HSE06 run on interstitial hydrogen in amorphous indium gallium zinc oxide (In:Ga:Zn = 1:1:2) (remark: a learned potential made the glass; not checked against measurements; leaves out levels buried in the valence band; some of its traps are shallow in r2SCAN, and may ionise in a larger cell) finished: standard deviation over sites of the filled Kohn-Sham defect level (charge -1, as a hydroxyl beside two trapped electrons) = 0.41 eV
r2SCAN run on hydrogen-occupied oxygen vacancy (one H) in a-In-Ga-Zn-O, metal atomic ratio In:Ga:Zn = 5:1:6 (remark: a learned potential made the glass; not checked against measurements; leaves out levels buried in the valence band; some of its traps are shallow in r2SCAN, and may ionise in a larger cell) finished: site-to-site spread (SD) of the occupied defect Kohn-Sham eigenvalue, charge state -1 = 0.20 eV
HISS run on oxygen vacancy (V_O) in low-density amorphous InGaZnO4 (ρ = 5.24 g/cm³) (remark: a learned potential made the glass; leaves out levels buried in the valence band) finished: site-to-site spread (SD) of the occupied defect Kohn-Sham eigenvalue, charge state 0 = 0.29 eV
HSE06 (relaxed in HSE06) run on hydrogen-occupied oxygen vacancy (one H) in a-In-Ga-Zn-O, metal atomic ratio In:Ga:Zn = 4:1:1 (remark: a learned potential made the glass; not checked against measurements; leaves out levels buried in the valence band; some of its traps are shallow in r2SCAN, and may ionise in a larger cell) finished: site-to-site spread (SD) of the occupied defect Kohn-Sham eigenvalue, charge state -1 = 0.31 eV
DD-PBE0 run on interstitial hydrogen in amorphous indium gallium zinc oxide (In:Ga:Zn = 2:2:1) (remark: a learned potential made the glass; not checked against measurements; leaves out levels buried in the valence band; some of its traps are shallow in r2SCAN, and may ionise in a larger cell) finished: standard deviation over sites of the filled Kohn-Sham defect level (charge -1, as a hydroxyl beside two trapped electrons) = 0.32 eV
HISS run on amorphous indium zinc oxide (In:Zn = 1:3 in atomic ratio) with interstitial hydrogen (remark: a learned potential made the glass; not checked against measurements; leaves out levels buried in the valence band; some of its traps are shallow in r2SCAN, and may ionise in a larger cell) finished: standard deviation over sites of the filled Kohn-Sham defect level (charge -1, as a hydroxyl beside two trapped electrons) = 0.50 eV
DD-PBE0 run on an O vacancy holding one H in amorphous In-Ga-Zn oxide (In:Ga:Zn = 2:1:2) (remark: a learned potential made the glass; not checked against measurements; leaves out levels buried in the valence band; some of its traps are shallow in r2SCAN, and may ionise in a larger cell) finished: site-to-site spread (SD) of the occupied defect Kohn-Sham eigenvalue, charge state -1 = 0.32 eV
HSE06 (relaxed in HSE06) run on interstitial hydrogen in amorphous indium gallium zinc oxide (In:Ga:Zn = 1:2:1) (remark: a learned potential made the glass; not checked against measurements; leaves out levels buried in the valence band; some of its traps are shallow in r2SCAN, and may ionise in a larger cell) finished: standard deviation over sites of the filled Kohn-Sham defect level (charge -1, as a hydroxyl beside two trapped electrons) = 0.46 eV
HISS run on amorphous indium gallium oxide (In:Ga = 2:1 in atomic ratio) with interstitial hydrogen (remark: a learned potential made the glass; not checked against measurements; leaves out levels buried in the valence band; some of its traps are shallow in r2SCAN, and may ionise in a larger cell) finished: standard deviation over sites of the filled Kohn-Sham defect level (charge -1, as a hydroxyl beside two trapped electrons) = 0.51 eV
HSE06 (relaxed in HSE06) run on interstitial hydrogen in amorphous indium gallium zinc oxide (In:Ga:Zn = 2:1:3) (remark: a learned potential made the glass; not checked against measurements; leaves out levels buried in the valence band; some of its traps are shallow in r2SCAN, and may ionise in a larger cell) finished: standard deviation over sites of the filled Kohn-Sham defect level (charge -1, as a hydroxyl beside two trapped electrons) = 0.37 eV
HSE06 (relaxed in HSE06) run on hydrogen-occupied oxygen vacancy (one H) in a-In-Ga-Zn-O, metal atomic ratio In:Ga:Zn = 3:2:1 (remark: a learned potential made the glass; not checked against measurements; leaves out levels buried in the valence band; some of its traps are shallow in r2SCAN, and may ionise in a larger cell) finished: site-to-site spread (SD) of the occupied defect Kohn-Sham eigenvalue, charge state -1 = 0.33 eV
HSE06 run on an O vacancy in amorphous In-Zn oxide (In:Zn = 1:2) (remark: a learned potential made the glass; probably too shallow; leaves out levels buried in the valence band; some of its traps are shallow in r2SCAN, and may ionise in a larger cell) finished: site-to-site spread (SD) of the occupied defect Kohn-Sham eigenvalue, charge state 0 = 0.38 eV